compound  symmetry  method  refractive index at long wavelengths  electronic permittivity  refractive index at 589 nm  birefringence at long wavelengths  birefringence at 589 nm  onset of direct absorption at 1 per μm [eV]
rhombohedral K3NaOsO6  R-3c, no. 167  r2SCAN shifted to the HSE06 gap  2.10  4.42  2.31  0.015  0.004  2.72